Crystal; Space group; experimental value; Functional; Result
orthorhombic CsBi2CuS4; Cmc21, #36; -; r2SCAN+rVV10; "DOS effective mass of electrons m_de 0.80 m_e; lightest principal electron mass 0.17 m_e; largest principal value of the conduction-band effective mass tensor 4.35 m_e; energy of the next band above the CBM at the same k-point, relative to the CBM 0.03 eV; hole density-of-states effective mass 2.90 m_e; smallest principal effective mass of holes 0.97 m_e"
cubic K2Pb2O3; I213, #199; -; r2SCAN; "DOS effective mass of electrons m_de 2.08 m_e; lightest principal electron mass 0.51 m_e; largest principal value of the conduction-band effective mass tensor 0.51 m_e; energy of the next band above the CBM at the same k-point, relative to the CBM 0.50 eV; hole density-of-states effective mass 0.32 m_e; smallest principal effective mass of holes 0.34 m_e"
BiSCl; Pnma; -; r2SCAN; "DOS effective mass of electrons m_de 0.36 m_e; smallest principal electron effective mass from r2SCAN 0.21 m_e; largest principal value of the conduction-band effective mass tensor 0.65 m_e; energy of the next band above the CBM at the same k-point, relative to the CBM 1.14 eV; hole density-of-states effective mass 2.12 m_e; smallest principal effective mass of holes 1.37 m_e"
cubic Cu3AuI4; P-43m, #215; -; r2SCAN+D4; "DOS effective mass of electrons m_de 0.17 m_e; minimum CB to CB+1 separation ΔE_min around the CBM 1.26 eV; lightest principal electron mass 0.17 m_e; largest principal value of the conduction-band effective mass tensor 0.17 m_e; energy of the next band above the CBM at the same k-point, relative to the CBM 1.32 eV; hole density-of-states effective mass 2.25 m_e"
monoclinic NaSbS2; C2/c, #15; -; r2SCAN+rVV10; "DOS effective mass of electrons m_de 1.47 m_e; lightest principal electron mass 0.20 m_e; largest principal value of the conduction-band effective mass tensor 4.51 m_e; energy of the next band above the CBM at the same k-point, relative to the CBM 0.14 eV; hole density-of-states effective mass 0.37 m_e; smallest principal effective mass of holes 0.23 m_e"
calcite-type InBO3; R-3c; -; r2SCAN; "DOS effective mass of electrons m_de 0.46 m_e; lightest principal electron mass 0.40 m_e; largest principal value of the conduction-band effective mass tensor 0.64 m_e; energy of the next band above the CBM at the same k-point, relative to the CBM 3.56 eV; hole density-of-states effective mass 6.50 m_e; smallest principal effective mass of holes 1.38 m_e"
rhombohedral PtSnS; R3, #146; -; r2SCAN+rVV10; "DOS effective mass of electrons m_de 1.45 m_e; lightest principal electron mass 0.70 m_e; largest principal value of the conduction-band effective mass tensor 0.98 m_e; energy of the next band above the CBM at the same k-point, relative to the CBM 0.18 eV; hole density-of-states effective mass 2.36 m_e; smallest principal effective mass of holes 0.46 m_e"
tetragonal LiGaO2; I-42d, #122; -; r2SCAN; "DOS effective mass of electrons m_de 0.41 m_e; lightest principal electron mass 0.40 m_e; largest principal value of the conduction-band effective mass tensor 0.44 m_e; energy of the next band above the CBM at the same k-point, relative to the CBM 3.09 eV; hole density-of-states effective mass 6.72 m_e; smallest principal effective mass of holes 2.06 m_e"
cubic Cs2Sn2O3; I213, #199; -; r2SCAN+rVV10; "DOS effective mass of electrons m_de 1.79 m_e; lightest principal electron mass 0.97 m_e; largest principal value of the conduction-band effective mass tensor 0.97 m_e; energy of the next band above the CBM at the same k-point, relative to the CBM 0.10 eV; hole density-of-states effective mass 0.35 m_e; smallest principal effective mass of holes 0.37 m_e"
monoclinic PtRhSe2I2; P2/m, #10; -; r2SCAN+rVV10; "DOS effective mass of electrons m_de 1.41 m_e; lightest principal electron mass 0.44 m_e; largest principal value of the conduction-band effective mass tensor 2.87 m_e; energy of the next band above the CBM at the same k-point, relative to the CBM 0.98 eV; hole density-of-states effective mass 2.56 m_e; smallest principal effective mass of holes 0.67 m_e"
trigonal ZrSn2SeS5; P3m1, #156; -; r2SCAN+rVV10; "DOS effective mass of electrons m_de 2.38 m_e; lightest principal electron mass 0.41 m_e; largest principal value of the conduction-band effective mass tensor 21.44 m_e; energy of the next band above the CBM at the same k-point, relative to the CBM 0.29 eV; hole density-of-states effective mass 1.20 m_e; smallest principal effective mass of holes 0.28 m_e"
monoclinic Hg2O; C2/c, #15; -; r2SCAN; "DOS effective mass of electrons m_de 0.40 m_e; lightest principal electron mass 0.18 m_e; largest principal value of the conduction-band effective mass tensor 0.68 m_e; energy of the next band above the CBM at the same k-point, relative to the CBM 2.22 eV; hole density-of-states effective mass 1.73 m_e; smallest principal effective mass of holes 0.36 m_e"
Cu3VSe2S2; Cmm2; -; r2SCAN; "DOS effective mass of electrons m_de 3.581 m_e; lightest principal electron mass 1.96 m_e; largest principal value of the conduction-band effective mass tensor 2.35 m_e; energy of the next band above the CBM at the same k-point, relative to the CBM 0.28 eV; hole density-of-states effective mass 1.093 m_e; smallest principal effective mass of holes 0.807 m_e"
ThZrN2S; P3m1; -; r2SCAN; "DOS effective mass of electrons m_de 0.88 m_e; lightest principal electron mass 0.44 m_e; largest principal value of the conduction-band effective mass tensor 0.93 m_e; energy of the next band above the CBM at the same k-point, relative to the CBM 1.74 eV; hole density-of-states effective mass 0.77 m_e; smallest principal effective mass of holes 0.57 m_e"
orthorhombic Na2SrCdSb2; Pmc21, #26; -; r2SCAN; "DOS effective mass of electrons m_de 0.11 m_e; lightest principal electron mass 0.10 m_e; largest principal value of the conduction-band effective mass tensor 0.16 m_e; energy of the next band above the CBM at the same k-point, relative to the CBM 0.59 eV; hole density-of-states effective mass 1.33 m_e; smallest principal effective mass of holes 0.21 m_e"
monoclinic TlIn3I4; Pm, #6; -; r2SCAN+rVV10; "DOS effective mass of electrons m_de 0.44 m_e; lightest principal electron mass 0.19 m_e; largest principal value of the conduction-band effective mass tensor 0.51 m_e; energy of the next band above the CBM at the same k-point, relative to the CBM 0.98 eV; hole density-of-states effective mass 0.77 m_e; smallest principal effective mass of holes 0.17 m_e"
tetragonal LiAgBr2; I-42d, #122; -; r2SCAN+rVV10; "DOS effective mass of electrons m_de 0.36 m_e; lightest principal electron mass 0.36 m_e; largest principal value of the conduction-band effective mass tensor 0.38 m_e; energy of the next band above the CBM at the same k-point, relative to the CBM 2.13 eV; hole density-of-states effective mass 2.86 m_e; smallest principal effective mass of holes 2.06 m_e"
orthorhombic SrH2; -; -; r2SCAN+rVV10; "DOS effective mass of electrons m_de 1.63 m_e; lightest principal electron mass 0.49 m_e; largest principal value of the conduction-band effective mass tensor 0.91 m_e; energy of the next band above the CBM at the same k-point, relative to the CBM 0.14 eV; hole density-of-states effective mass 3.61 m_e; smallest principal effective mass of holes 1.39 m_e"
orthorhombic Ac2Th2O6Te; Cmcm, #63; -; r2SCAN; "DOS effective mass of electrons m_de 8.53 m_e; lightest principal electron mass 2.55 m_e; energy of the next band above the CBM at the same k-point, relative to the CBM 0.33 eV; hole density-of-states effective mass 6.79 m_e; smallest principal effective mass of holes 0.42 m_e; energy separation to the next band at the valence band maximum 0.01 eV"
tetragonal HgAl2S4; I-4, #82; -; r2SCAN; "DOS effective mass of electrons m_de 0.29 m_e; lightest principal electron mass 0.25 m_e; largest principal value of the conduction-band effective mass tensor 0.43 m_e; energy of the next band above the CBM at the same k-point, relative to the CBM 1.51 eV; hole density-of-states effective mass 6.71 m_e; smallest principal effective mass of holes 2.29 m_e"
rhombohedral Ba3LaP3; R3c, #161; -; r2SCAN+rVV10; "DOS effective mass of electrons m_de 1.17 m_e; lightest principal electron mass 0.61 m_e; largest principal value of the conduction-band effective mass tensor 0.81 m_e; energy of the next band above the CBM at the same k-point, relative to the CBM 0.00 eV; hole density-of-states effective mass 0.93 m_e; smallest principal effective mass of holes 0.58 m_e"
orthorhombic Mg2SnO4; Cmmm, #65; -; r2SCAN; "DOS effective mass of electrons m_de 0.36 m_e; lightest principal electron mass 0.32 m_e; largest principal value of the conduction-band effective mass tensor 0.40 m_e; energy of the next band above the CBM at the same k-point, relative to the CBM 3.57 eV; hole density-of-states effective mass 6.23 m_e; smallest principal effective mass of holes 1.07 m_e"
Tl2Ge2Se5; C2/c; -; r2SCAN+rVV10; "DOS effective mass of electrons m_de 2.53 m_e; lightest principal electron mass 0.82 m_e; largest principal value of the conduction-band effective mass tensor 2.00 m_e; energy of the next band above the CBM at the same k-point, relative to the CBM 0.29 eV; hole density-of-states effective mass 1.91 m_e; smallest principal effective mass of holes 0.91 m_e"
alpha-SnSe; Pnma; hole mass = 0.15 m_e (orthorhombic, density-of-states); r2SCAN; "DOS effective mass of electrons m_de 0.45 m_e; lightest principal electron mass 0.16 m_e; largest principal value of the conduction-band effective mass tensor 0.22 m_e; energy of the next band above the CBM at the same k-point, relative to the CBM 0.77 eV; hole density-of-states effective mass 0.57 m_e; smallest principal effective mass of holes 0.19 m_e"
CaLa2S4; I-42d; -; r2SCAN; "DOS effective mass of electrons m_de 0.78 m_e; lightest principal electron mass 0.73 m_e; largest principal value of the conduction-band effective mass tensor 0.89 m_e; energy of the next band above the CBM at the same k-point, relative to the CBM 0.08 eV; hole density-of-states effective mass 1.98 m_e; smallest principal effective mass of holes 0.97 m_e"
orthorhombic AlPS4; I222, #23; -; r2SCAN; "DOS effective mass of electrons m_de 1.09 m_e; smallest principal electron effective mass from r2SCAN 0.68 m_e; largest principal value of the conduction-band effective mass tensor 2.04 m_e; energy of the next band above the CBM at the same k-point, relative to the CBM 1.48 eV; hole density-of-states effective mass 3.00 m_e; smallest principal effective mass of holes 1.30 m_e"
Hg2AsBr; Pmma; -; r2SCAN+D4; "DOS effective mass of electrons m_de 0.12 m_e; minimum CB to CB+1 separation ΔE_min around the CBM 0.96 eV; lightest principal electron mass 0.06 m_e; largest principal value of the conduction-band effective mass tensor 0.21 m_e; energy of the next band above the CBM at the same k-point, relative to the CBM 1.06 eV; hole density-of-states effective mass 2.03 m_e"
orthorhombic CrSeBr; Pmmn, #59; -; r2SCAN+rVV10; "DOS effective mass of electrons m_de 2.12 m_e; lightest principal electron mass 0.22 m_e; largest principal value of the conduction-band effective mass tensor 11.59 m_e; energy of the next band above the CBM at the same k-point, relative to the CBM 0.21 eV; hole density-of-states effective mass 0.73 m_e; smallest principal effective mass of holes 0.08 m_e"
orthorhombic InGaS3; Cmc21, #36; -; r2SCAN+rVV10; "DOS effective mass of electrons m_de 0.25 m_e; lightest principal electron mass 0.24 m_e; largest principal value of the conduction-band effective mass tensor 0.28 m_e; energy of the next band above the CBM at the same k-point, relative to the CBM 0.61 eV; hole density-of-states effective mass 3.73 m_e; smallest principal effective mass of holes 0.58 m_e"
orthorhombic LuCuS2; Pnma, #62; -; r2SCAN+D4; "DOS effective mass of electrons m_de 1.60 m_e; minimum CB to CB+1 separation ΔE_min around the CBM 0.00 eV; lightest principal electron mass 0.29 m_e; largest principal value of the conduction-band effective mass tensor 2.19 m_e; energy of the next band above the CBM at the same k-point, relative to the CBM 0.25 eV; hole density-of-states effective mass 1.05 m_e"
ilmenite-type NiMnO3; -; -; r2SCAN+U; "DOS effective mass of electrons m_de 11.57 m_e; minimum CB to CB+1 separation ΔE_min around the CBM 0.06 eV; lightest principal electron mass 3.92 m_e; largest principal value of the conduction-band effective mass tensor 4.49 m_e; energy of the next band above the CBM at the same k-point, relative to the CBM 0.38 eV; hole density-of-states effective mass 7.14 m_e"
orthorhombic ZrNBr; Pmmn, #59; -; r2SCAN+D4; "DOS effective mass of electrons m_de 1.41 m_e; minimum CB to CB+1 separation ΔE_min around the CBM 1.33 eV; lightest principal electron mass 0.34 m_e; energy of the next band above the CBM at the same k-point, relative to the CBM 1.44 eV; hole density-of-states effective mass 1.38 m_e; smallest energy separation to the next band among states near the valence band maximum 0.50 eV"